tetragonal Na2La2Zr3O10 (I4/mmm, No. 139) / r2SCAN meta-GGA (remark: doubtful) / directionally averaged hole effective mass (harmonic mean) 1.504 mₑ